* rock-salt lutetium monosulfide, r2SCAN structure: LAK + Boltzmann transport with a constant mean free path (remark: not checked against measurements) transverse Lorentz-force magnetoresistance Δρ/ρ (mean over three axes, B × MFP = 100 T nm) 0.54 %, transverse Lorentz-force magnetoresistance Δρ/ρ (mean over three axes, B × MFP = 1000 T nm) 10 %, longitudinal orbital MR (three-axis average, field × mean free path = 100 T nm) 0.26 %, longitudinal orbital MR (three-axis average, field × mean free path = 1000 T nm) 2.3 %
* tungsten diphosphide (Cmc2₁), r2SCAN structure, axes a < c < b: r2SCAN + SOC + Boltzmann transport with a constant mean free path (remark: not checked against measurements) transverse Lorentz-force magnetoresistance Δρ/ρ (mean over three axes, B × MFP = 100 T nm) 0.56 %, transverse Lorentz-force magnetoresistance Δρ/ρ (mean over three axes, B × MFP = 1000 T nm) 29 %, longitudinal orbital MR (three-axis average, field × mean free path = 100 T nm) 0.091 %, longitudinal orbital MR (three-axis average, field × mean free path = 1000 T nm) 5.0 %
* CaAu₂ (Imma), r2SCAN structure, axes a < b < c: PBEsol + Boltzmann transport with a constant mean free path (remark: not checked against measurements) transverse Lorentz-force magnetoresistance Δρ/ρ (mean over three axes, B × MFP = 100 T nm) 2.5 %, transverse Lorentz-force magnetoresistance Δρ/ρ (mean over three axes, B × MFP = 1000 T nm) 49 %, longitudinal orbital MR (three-axis average, field × mean free path = 100 T nm) 1.4 %, longitudinal orbital MR (three-axis average, field × mean free path = 1000 T nm) 22 %
* CsCu₄Se₃ (P4/mmm), r2SCAN structure: HSE06 + Boltzmann transport with a constant mean free path (remark: not checked against measurements) transverse Lorentz-force magnetoresistance Δρ/ρ (mean over three axes, B × MFP = 100 T nm) 0.93 %, transverse Lorentz-force magnetoresistance Δρ/ρ (mean over three axes, B × MFP = 1000 T nm) 29 %, longitudinal orbital MR (three-axis average, field × mean free path = 100 T nm) 0.23 %, longitudinal orbital MR (three-axis average, field × mean free path = 1000 T nm) 3.0 %
* YRu₃B₂ (P6/mmm), r2SCAN structure: r2SCAN + SOC + Boltzmann transport with a constant mean free path (remark: not checked against measurements) transverse Lorentz-force magnetoresistance Δρ/ρ (mean over three axes, B × MFP = 100 T nm) 1.6 %, transverse Lorentz-force magnetoresistance Δρ/ρ (mean over three axes, B × MFP = 1000 T nm) 38 %, longitudinal orbital MR (three-axis average, field × mean free path = 100 T nm) 0.70 %, longitudinal orbital MR (three-axis average, field × mean free path = 1000 T nm) 15 %
* L10 PdZn (P4/mmm), r2SCAN structure: HSE06 + Boltzmann transport with a constant mean free path (remark: not checked against measurements) transverse Lorentz-force magnetoresistance Δρ/ρ (mean over three axes, B × MFP = 100 T nm) 0.71 %, transverse Lorentz-force magnetoresistance Δρ/ρ (mean over three axes, B × MFP = 1000 T nm) 19 %, longitudinal orbital MR (three-axis average, field × mean free path = 100 T nm) 0.12 %, longitudinal orbital MR (three-axis average, field × mean free path = 1000 T nm) 2.7 %
* LiNi₂Sn (Fm-3m), r2SCAN structure: r2SCAN + Boltzmann transport with a constant mean free path (remark: not checked against measurements; the lattice has imaginary phonons at 295 K in one or more functionals) transverse Lorentz-force magnetoresistance Δρ/ρ (mean over three axes, B × MFP = 100 T nm) 0.95 %, transverse Lorentz-force magnetoresistance Δρ/ρ (mean over three axes, B × MFP = 1000 T nm) 21 %, longitudinal orbital MR (three-axis average, field × mean free path = 100 T nm) 0.13 %, longitudinal orbital MR (three-axis average, field × mean free path = 1000 T nm) 3.8 %
* hafnium diantimonide (P4/nmm), r2SCAN structure: r2SCAN + SOC + Boltzmann transport with a constant mean free path (remark: not checked against measurements) transverse Lorentz-force magnetoresistance Δρ/ρ (mean over three axes, B × MFP = 100 T nm) 1.3 %, transverse Lorentz-force magnetoresistance Δρ/ρ (mean over three axes, B × MFP = 1000 T nm) 45 %, longitudinal orbital MR (three-axis average, field × mean free path = 100 T nm) 0.55 %, longitudinal orbital MR (three-axis average, field × mean free path = 1000 T nm) 9.8 %
* PdAsSe (P2₁3), r2SCAN structure: r2SCAN + SOC + Boltzmann transport with a constant mean free path (remark: not checked against measurements) transverse Lorentz-force magnetoresistance Δρ/ρ (mean over three axes, B × MFP = 100 T nm) 1.7 %, transverse Lorentz-force magnetoresistance Δρ/ρ (mean over three axes, B × MFP = 1000 T nm) 45 %, longitudinal orbital MR (three-axis average, field × mean free path = 100 T nm) 0.57 %, longitudinal orbital MR (three-axis average, field × mean free path = 1000 T nm) 13 %
* sodium zinc antimonide (P4/nmm), r2SCAN structure: r2SCAN + SOC + Boltzmann transport with a constant mean free path (remark: not checked against measurements; its Fermi surface is small, so slight doping could change this greatly; it has a gap, or nearly one, in some functional, so may be no metal) transverse Lorentz-force magnetoresistance Δρ/ρ (mean over three axes, B × MFP = 100 T nm) 6.3 %, transverse Lorentz-force magnetoresistance Δρ/ρ (mean over three axes, B × MFP = 1000 T nm) 130 %, longitudinal orbital MR (three-axis average, field × mean free path = 100 T nm) 2.4 %, longitudinal orbital MR (three-axis average, field × mean free path = 1000 T nm) 21 %
* filled skutterudite BaRu₄Sb₁₂, r2SCAN structure: HSE06 + Boltzmann transport with a constant mean free path (remark: not checked against measurements) transverse Lorentz-force magnetoresistance Δρ/ρ (mean over three axes, B × MFP = 100 T nm) 3.6 %, transverse Lorentz-force magnetoresistance Δρ/ρ (mean over three axes, B × MFP = 1000 T nm) 80 %, longitudinal orbital MR (three-axis average, field × mean free path = 100 T nm) 1.4 %, longitudinal orbital MR (three-axis average, field × mean free path = 1000 T nm) 17 %
* CaNiGe2 (Cmcm), r2SCAN structure, axes c < a < b: LAK + Boltzmann transport with a constant mean free path (remark: not checked against measurements) transverse Lorentz-force magnetoresistance Δρ/ρ (mean over three axes, B × MFP = 100 T nm) 1.9 %, transverse Lorentz-force magnetoresistance Δρ/ρ (mean over three axes, B × MFP = 1000 T nm) 39 %, longitudinal orbital MR (three-axis average, field × mean free path = 100 T nm) 0.89 %, longitudinal orbital MR (three-axis average, field × mean free path = 1000 T nm) 13 %
* MgRh₆As₄ (P-6m2), r2SCAN structure: PBEsol + Boltzmann transport with a constant mean free path (remark: not checked against measurements) transverse Lorentz-force magnetoresistance Δρ/ρ (mean over three axes, B × MFP = 100 T nm) 2.6 %, transverse Lorentz-force magnetoresistance Δρ/ρ (mean over three axes, B × MFP = 1000 T nm) 70 %, longitudinal orbital MR (three-axis average, field × mean free path = 100 T nm) 1.6 %, longitudinal orbital MR (three-axis average, field × mean free path = 1000 T nm) 23 %
* Zr₂Al₄C₅ (R-3m), r2SCAN structure: PBEsol + Boltzmann transport with a constant mean free path (remark: not checked against measurements) transverse Lorentz-force magnetoresistance Δρ/ρ (mean over three axes, B × MFP = 100 T nm) 2.1 %, transverse Lorentz-force magnetoresistance Δρ/ρ (mean over three axes, B × MFP = 1000 T nm) 62 %, longitudinal orbital MR (three-axis average, field × mean free path = 100 T nm) 0.72 %, longitudinal orbital MR (three-axis average, field × mean free path = 1000 T nm) 15 %
* full-Heusler Ni2HfSn (Fm-3m), r2SCAN structure: r2SCAN + SOC + Boltzmann transport with a constant mean free path (remark: not checked against measurements) transverse Lorentz-force magnetoresistance Δρ/ρ (mean over three axes, B × MFP = 100 T nm) 0.61 %, transverse Lorentz-force magnetoresistance Δρ/ρ (mean over three axes, B × MFP = 1000 T nm) 38 %, longitudinal orbital MR (three-axis average, field × mean free path = 100 T nm) 0.14 %, longitudinal orbital MR (three-axis average, field × mean free path = 1000 T nm) 2.7 %
* Ca₅Ag₃ (I4/mcm), r2SCAN structure: LAK + Boltzmann transport with a constant mean free path (remark: not checked against measurements) transverse Lorentz-force magnetoresistance Δρ/ρ (mean over three axes, B × MFP = 100 T nm) 8.2 %, transverse Lorentz-force magnetoresistance Δρ/ρ (mean over three axes, B × MFP = 1000 T nm) 140 %, longitudinal orbital MR (three-axis average, field × mean free path = 100 T nm) 5.3 %, longitudinal orbital MR (three-axis average, field × mean free path = 1000 T nm) 60 %
* SrNi₂Sb₂ (I4/mmm), r2SCAN structure: r2SCAN + SOC + Boltzmann transport with a constant mean free path (remark: not checked against measurements) transverse Lorentz-force magnetoresistance Δρ/ρ (mean over three axes, B × MFP = 100 T nm) 0.65 %, transverse Lorentz-force magnetoresistance Δρ/ρ (mean over three axes, B × MFP = 1000 T nm) 24 %, longitudinal orbital MR (three-axis average, field × mean free path = 100 T nm) 0.15 %, longitudinal orbital MR (three-axis average, field × mean free path = 1000 T nm) 6.1 %
* PdAsS (P2₁3), r2SCAN structure: LAK + Boltzmann transport with a constant mean free path (remark: not checked against measurements) transverse Lorentz-force magnetoresistance Δρ/ρ (mean over three axes, B × MFP = 100 T nm) 2.2 %, transverse Lorentz-force magnetoresistance Δρ/ρ (mean over three axes, B × MFP = 1000 T nm) 63 %, longitudinal orbital MR (three-axis average, field × mean free path = 100 T nm) 0.69 %, longitudinal orbital MR (three-axis average, field × mean free path = 1000 T nm) 14 %
* YPd2Si (Pnma), r2SCAN structure, axes c < b < a: PBEsol + Boltzmann transport with a constant mean free path (remark: not checked against measurements) transverse Lorentz-force magnetoresistance Δρ/ρ (mean over three axes, B × MFP = 100 T nm) 2.4 %, transverse Lorentz-force magnetoresistance Δρ/ρ (mean over three axes, B × MFP = 1000 T nm) 64 %, longitudinal orbital MR (three-axis average, field × mean free path = 100 T nm) 1.0 %, longitudinal orbital MR (three-axis average, field × mean free path = 1000 T nm) 18 %
* tantalum dihydride (Fm-3m), r2SCAN structure: LAK + Boltzmann transport with a constant mean free path (remark: not checked against measurements) transverse Lorentz-force magnetoresistance Δρ/ρ (mean over three axes, B × MFP = 100 T nm) 0.44 %, transverse Lorentz-force magnetoresistance Δρ/ρ (mean over three axes, B × MFP = 1000 T nm) 17 %, longitudinal orbital MR (three-axis average, field × mean free path = 100 T nm) 0.10 %, longitudinal orbital MR (three-axis average, field × mean free path = 1000 T nm) 4.2 %
* Ni₂In₃ (P-3m1), r2SCAN structure: LAK + Boltzmann transport with a constant mean free path (remark: not checked against measurements) transverse Lorentz-force magnetoresistance Δρ/ρ (mean over three axes, B × MFP = 100 T nm) 0.97 %, transverse Lorentz-force magnetoresistance Δρ/ρ (mean over three axes, B × MFP = 1000 T nm) 28 %, longitudinal orbital MR (three-axis average, field × mean free path = 100 T nm) 0.46 %, longitudinal orbital MR (three-axis average, field × mean free path = 1000 T nm) 7.8 %
* Os₄Al₁₃ (C2/m), r2SCAN structure, axes b < c < a: r2SCAN + Boltzmann transport with a constant mean free path (remark: not checked against measurements) transverse Lorentz-force magnetoresistance Δρ/ρ (mean over three axes, B × MFP = 100 T nm) 1.8 %, transverse Lorentz-force magnetoresistance Δρ/ρ (mean over three axes, B × MFP = 1000 T nm) 47 %, longitudinal orbital MR (three-axis average, field × mean free path = 100 T nm) 0.94 %, longitudinal orbital MR (three-axis average, field × mean free path = 1000 T nm) 20 %
* LuRuB₂ (Pnma), r2SCAN structure, axes b < a < c: HSE06 + Boltzmann transport with a constant mean free path (remark: not checked against measurements) transverse Lorentz-force magnetoresistance Δρ/ρ (mean over three axes, B × MFP = 100 T nm) 1.8 %, transverse Lorentz-force magnetoresistance Δρ/ρ (mean over three axes, B × MFP = 1000 T nm) 60 %, longitudinal orbital MR (three-axis average, field × mean free path = 100 T nm) 0.80 %, longitudinal orbital MR (three-axis average, field × mean free path = 1000 T nm) 16 %
* fcc lithium metal, r2SCAN structure: PBEsol + Boltzmann transport with a constant mean free path (remark: not checked against measurements) transverse Lorentz-force magnetoresistance Δρ/ρ (mean over three axes, B × MFP = 100 T nm) 0.031 %, transverse Lorentz-force magnetoresistance Δρ/ρ (mean over three axes, B × MFP = 1000 T nm) 1.0 %, longitudinal orbital MR (three-axis average, field × mean free path = 100 T nm) 0.047 %, longitudinal orbital MR (three-axis average, field × mean free path = 1000 T nm) 1.4 %